LDA gives In$_4$SnGeS$_2$ (space group I$\bar{4}$, no. 82) a shear modulus (Hill average) of 19.94 GPa, a Young's modulus (Hill average) of 52.86 GPa, a highest zone-centre vibration of the computed cell of 245.3 cm⁻¹, an energy of mixing from In2SnS and In2GeS in the I-42d structure of 5.512 meV/atom, a Poisson's ratio (Hill average) of 0.325 and a longitudinal speed of sound in a polycrystal of 3.817 km/s.
SevenNet-0 (machine-learned potential) predicts that Hf$_2$CuNi (space group Amm2, no. 38) has a shear modulus (Hill average) of 14.44 GPa, a Young's modulus (Hill average) of 41.69 GPa, a Poisson's ratio (Hill average) of 0.444, a longitudinal speed of sound in a polycrystal of 3.472 km/s, a transverse speed of sound in a polycrystal of 1.102 km/s and an elastic Debye temperature of 146.1 K.
SevenNet-0 (machine-learned potential) predicts that K$_2$BiO$_3$F (space group I4mm, no. 107) has a shear modulus (Hill average) of 24.76 GPa, a Young's modulus (Hill average) of 62.66 GPa, an elastic constant C11 of 107.3 GPa, an elastic constant C12 of 22.24 GPa, an elastic constant C13 of 23.97 GPa and an elastic constant C33 of 59.75 GPa.
PET-OMAD-S (machine-learned potential) predicts that Ru$_3$PdAl$_4$ (space group Im$\bar{3}$m, no. 229) has a shear modulus (Hill average) of 106.0 GPa, a Young's modulus (Hill average) of 269.3 GPa, a highest zone-centre vibration of the computed cell of 346.0 cm⁻¹, an energy of mixing from PdAl and RuAl in the Pm-3m structure of -61.47 meV/atom, a Poisson's ratio (Hill average) of 0.270 and a longitudinal speed of sound in a polycrystal of 6.443 km/s.
PET-OMAD-S (machine-learned potential) gives Y$_2$RuSi (space group Amm2, no. 38) a shear modulus (Hill average) of 32.58 GPa, a Young's modulus (Hill average) of 86.99 GPa, a Poisson's ratio (Hill average) of 0.335, a longitudinal speed of sound in a polycrystal of 4.673 km/s, a transverse speed of sound in a polycrystal of 2.328 km/s and an elastic Debye temperature of 281.0 K.
SevenNet-0 (machine-learned potential) gives Cd3PbSe4 (space group R3m) a shear modulus (Hill average) of 8.80 GPa, a Young's modulus (Hill average) of 24.52 GPa, an elastic constant C11 of 52.22 GPa, an elastic constant C12 of 31.61 GPa, an elastic constant C13 of 28.99 GPa and an elastic constant C33 of 62.93 GPa.
r²SCAN predicts that alpha-B (space group R-3m) (at 7.5 GPa) has a shear modulus (Hill average) of 224.4 GPa, a Young's modulus (Hill average) of 515.1 GPa, an elastic constant C11 of 521.1 GPa, an elastic constant C12 of 129.0 GPa and an elastic constant C13 of 54.84 GPa. Experiment gives B (phase not stated) at ambient pressure a shear modulus of 180 GPa (vapour-deposited filament with thin tungsten boride core, amorphous to extremely fine-grained) and a Young's modulus of 441 GPa (approximate).
PET-OMAD-S (machine-learned potential) gives ScGa2AlN4 (space group P2/m) a shear modulus (Hill average) of 126.4 GPa, a Young's modulus (Hill average) of 317.1 GPa, a Poisson's ratio (Hill average) of 0.254, a longitudinal speed of sound in a polycrystal of 8.157 km/s, a transverse speed of sound in a polycrystal of 4.682 km/s and an elastic Debye temperature of 727.9 K.
PBEsol gives Pb$_2$CdSe$_2$Te (space group P3m1, no. 156) a shear modulus (Hill average) of 21.48 GPa, a Young's modulus (Hill average) of 57.02 GPa, an elastic constant C11 of 82.70 GPa, an elastic constant C12 of 40.40 GPa and an elastic constant C13 of 43.90 GPa.
MACE-MPA-0 (machine-learned potential) gives V$_4$C$_2$SSe (space group P$\bar{6}$m2, no. 187) a shear modulus (Hill average) of 95.19 GPa, a Young's modulus (Hill average) of 236.2 GPa, an elastic constant C11 of 260.6 GPa, an elastic constant C12 of 66.46 GPa, an elastic constant C13 of 107.0 GPa and an elastic constant C33 of 293.2 GPa.
PBEsol gives NbIrPb (space group F$\bar{4}$3m, no. 216) a shear modulus (Hill average) of 58.62 GPa, a Young's modulus (Hill average) of 158.2 GPa, an elastic constant C11 of 254.2 GPa, an elastic constant C12 of 135.8 GPa and an elastic constant C44 of 58.26 GPa.
PET-OMat-S (machine-learned potential) predicts that PrAuSi (space group P6$_3$mc, no. 186) (remark: doubtful) has a shear modulus (Hill average) of 41.67 GPa, a Young's modulus (Hill average) of 107.9 GPa, an elastic constant C11 of 165.2 GPa, an elastic constant C12 of 76.16 GPa, an elastic constant C13 of 59.12 GPa and an elastic constant C33 of 101.2 GPa.
PET-MAD-S 1.6 (machine-learned potential) gives Rh$_2$Zr$_3$Cd (space group Fmmm, no. 69) (remark: doubtful: it relaxed to a cell whose proportions differ from the given one's by over 8%) a shear modulus (Hill average) of 21.71 GPa, a Young's modulus (Hill average) of 61.34 GPa, a Poisson's ratio (Hill average) of 0.413, a longitudinal speed of sound in a polycrystal of 4.363 km/s, a transverse speed of sound in a polycrystal of 1.682 km/s and an elastic Debye temperature of 204.7 K.
PET-OMAD-S (machine-learned potential) gives AlVO$_4$ (space group F$\bar{4}$3m, no. 216) a shear modulus (Hill average) of 22.38 GPa, a Young's modulus (Hill average) of 62.32 GPa, an elastic constant C11 of 114.4 GPa, an elastic constant C12 of 87.19 GPa, an elastic constant C44 of 31.28 GPa and a Poisson's ratio (Hill average) of 0.392.
r²SCAN gives Ag$_2$AlBTeSe$_3$ (space group P1, no. 1) a shear modulus (Hill average) of 18.94 GPa, a Young's modulus (Hill average) of 51.04 GPa, a highest zone-centre vibration of the computed cell of 536.5 cm⁻¹, an energy of mixing from Ag2AlBSe4 and Ag2AlBTe4 in the I-4 structure of 9.522 meV/atom, a Poisson's ratio (Hill average) of 0.347 and a longitudinal speed of sound in a polycrystal of 3.821 km/s.
PET-OMat-S+D3(BJ) (machine-learned potential) predicts that MgHg$_3$Zn$_2$S$_2$Se$_4$ (space group P1, no. 1) has a shear modulus (Hill average) of 17.50 GPa, a Young's modulus (Hill average) of 47.46 GPa, a highest zone-centre vibration of the computed cell of 340.7 cm⁻¹, an energy of mixing from Mg2ZnSSe2 and Hg2ZnSSe2 in the Imm2 structure of 2.829 meV/atom, a Poisson's ratio (Hill average) of 0.356 and a longitudinal speed of sound in a polycrystal of 3.541 km/s.